Computed values

## PdHfSi in Pnma, (001) facet, 11.4 Å film
DFT (PBE) results
work function: 3.85 eV

## SnMgO$_{2}$I$_{2}$ in Pmm2, two-dimensional (2D) nanosheet, 1 layer
PBE+D3(BJ) results
remark: doubtful
work function: 5.83 eV

## TaCr$_{3}$CN$_{3}$ in P3m1, (11$\bar{2}$0) facet, 4.1 Å film
DFT (PBEsol) results
remark: doubtful
work function: 4.18 eV

## MoNbSe$_{4}$ in Pmma, two-dimensional (2D) nanosheet, 2 layers
rSCAN results
work function: 5.74 eV

## RhRu$_{2}$ in C2/c, (001) facet, 4.2 Å film
DFT (PBE) results
work function: 5.20 eV

## Pb2SSe in R-3m, (11-20) surface, 6.5 Å film
DFT (PBEsol) results
work function: 4.18 eV

## ordered Sc$_{0.25}$In$_{0.5}$Ga$_{0.25}$N in R$\bar{3}$m, (11$\bar{2}$0) facet, 6.4 Å film
DFT (LDA) results
work function: 5.01 eV

## Si5C2Ge3 in I-4m2, (100) surface, 7.2 Å film
vdW-DF-cx results
work function: 4.81 eV

## ordered WGe$_{0.5}$Si$_{1.5}$ in Amm2, (010) facet, 6.9 Å film
DFT (PBE) results
work function: 4.33 eV

## AgCuAl in Imm2, (010) surface, 4.8 Å film
DFT (r2SCAN) results
work function: 4.22 eV

## Al2GeI2, Sb substituting for Ge in a sheet, 1 in 7
DFT (LDA) results
work function: 4.77 eV

## Ca$_{4}$PSbO in I4mm, (100) facet, 11.3 Å film
DFT (r2SCAN) results
work function: 3.05 eV

## Co$_{2}$CaP$_{2}$ in I4/mmm, (100) facet, 7.7 Å film
revPBE results
work function: 3.69 eV

## PdNiGe2 in Pmn21, (100) surface, 3.5 Å film
DFT (PBEsol) results
work function: 4.87 eV

## Pt3Se4Te2 in P3m1, sheet, 2 layers
DFT (LDA) results
remark: doubtful
work function: 5.42 eV

## Ga2Cu, (110) film, about 10 Å thick, with In for the outermost Ga
DFT (PBEsol) results
work function: 4.24 eV

## SnZnCo$_{2}$ in P4/mmm, (110) facet, 6.4 Å film
DFT (PBE) results
work function: 4.57 eV

## WTa, (100) surface slab, about 8 Å thick
DFT (PBE) results
work function: 3.97 eV

## BN, $\mathrm{O_{N}}$ in a sheet, 1 in 16
DFT (PBEsol) results
remark: doubtful
work function: 1.42 eV

## PtNi in R$\bar{3}$m, (11$\bar{2}$0) facet, 8.0 Å film
DFT (LDA) results
work function: 5.00 eV

## IrTe2, (100) film, about 10 Å thick, with Se for the outermost Te
WC results
work function: 5.17 eV

## marcasite LiO$_{2}$, (001) facet, 6.6 Å film
DFT (PBE) results
work function: 4.85 eV

## TiZrHfN$_{3}$ in Imm2, (010) facet, 8.9 Å film
DFT (PBEsol) results
work function: 2.41 eV

## Mo$_{2}$Nb in Fmmm, (010) facet, 9.0 Å film
DFT (r2SCAN) results
work function: 4.49 eV